DFT results

With r2SCAN+D3(BJ)-ATM, we obtain for the (010) surface plane of ordered Sr0.5Ca0.5Zn2P2 (C2/m) (4.0 Å film) an IP of 4.42 eV. Calculations on the (11-20) surface plane of ScTlS2 (P63/mmc) (9.3 Å film) with r2SCAN yield an IP of 4.52 eV. With PBE+D3(BJ), we obtain for a two-dimensional (2D) nanosheet of TlGaSSe (P3m1) (2 layers) (remark: doubtful) an IP of 4.63 eV. With PBE, we obtain for the (110) surface of GeSe2 (I-42d) (12.8 Å film) an IP of 6.12 eV. With PBEsol, we obtain for a two-dimensional (2D) nanosheet of Pb4S3O an IP of 3.96 eV. With r2SCAN, we obtain for the (110) surface of Ba2YNbO6 (Fm-3m) (6.0 Å film) an IP of 5.19 eV. With HSE06, we obtain for the (110) surface plane of LiBiI4 (Imma) (12.5 Å film) an IP of 6.93 eV. Calculations on the (11-20) surface plane of InGaAlAs3 (P3m1) (8.3 Å film) with PBE+D3(BJ) yield an IP of 5.09 eV. With PBEsol, we obtain for the (010) surface plane of ordered In0.4Al0.6P0.2As0.8 (Imm2) (6.2 Å film) an IP of 5.08 eV. Calculations on the (11-20) surface plane of ZnSiN2 (P3m1) (6.1 Å film) with PBE yield an IP of 5.38 eV. Calculations on the (010) surface plane of Cd2SnO4 (Pbam) (14.9 Å film) with PBE+D3 yield an IP of 5.90 eV. Calculations on a sheet of SnSSe with PBEsol (remark: doubtful) yield an IP of 6.12 eV.